Simulation summary

* Ga2Te3 (gallium sesquitelluride) in I-42d: HSE06 calculated band gap 1.23 eV; vs lab value: Ga2Te3 (sphalerite, F-43m): band gap 1.35 eV (298 K)
* VTiC2 in P63/mmc: r2SCAN calculated band gap 0.00 eV
* CrGa5Mn4Ag5Te15 in Cm: HSE06 calculated band gap 0.92 eV
* Na4HgP2 in R-3m: G0W0 with spin-orbit coupling calculated band gap 2.03 eV
* InZnCdOF5 in Cmmm: DD-r2SCANH with spin-orbit coupling calculated band gap 5.38 eV
* ScAlO3 (scandium orthoaluminate) in P63/mmc: DD-RSH-CAM calculated band gap 7.58 eV
* GaAuZr in F-43m: HSEsol calculated band gap 0.94 eV
* CuCl2 (copper dichloride) in Pnnm: HSE06 calculated band gap 2.93 eV
* IrSiS in P21/c: HSE06 calculated band gap 0.61 eV
* ordered Sn0.5Ge0.5Te in Pmc21: HSE06 calculated band gap 0.84 eV
* Be7ZnCd2Te10 in Pmm2: HSE06 calculated band gap 2.33 eV
* BaGa2SnO6 in C2/m: HSE06 calculated band gap 4.83 eV